DFT results

| Crystal | Space group | Functional | Remark | E_form [eV per atom] | lab value |
|---|---|---|---|---|---|
| Cs2BaMnBr6 | #164 | PET-OMat-S (machine-learned potential) | - | -1.75 | - |
| Mg2NiZn3 | #166 | r2SCAN | - | -0.25 | - |
| CaMn2NAs | #63 | PBEsol | - | -0.74 | - |
| BaAg2GaGe | #119 | PBEsol | - | -0.26 | - |
| VMoNi10 | #2 | HSE06 | - | 0.07 | - |
| CsYCdI6 | #149 | r2SCAN+SOC | - | -1.51 | - |
| KRbMg2Ag2Te4 | C222 | SevenNet-l3i5+D3(BJ) (machine-learned potential) | - | -0.74 | - |
| ordered ZnSn0.75Ge0.25N2 | #1 | PET-MAD-S 1.6 (machine-learned potential) | - | -0.19 | - |
| SrZnSi | #194 | TM | - | -0.43 | - |
| BaSeI | #71 | r2SCAN | - | -1.94 | - |
| BeCdSSe | P3m1 | PBEsol | - | -0.58 | - |
| ZnSiP2 | P-4m2 | PBEsol | - | -0.27 | ZnSiP2 (I-42d): formation enthalpy -123.9 kJ/mol |
| Ir3Ga | #123 | HSE06 | doubtful: it includes the strain energy of another functional's geometry | -0.17 | - |
| MgBe3S2Te2 | #160 | r2SCAN | - | -0.75 | - |
| Ir4PdAuZn6 | #139 | PET-MAD-S 1.6 (machine-learned potential) | - | -0.29 | - |
| CdGa2Se3Te | P1 | BEEF-vdW | - | -0.56 | - |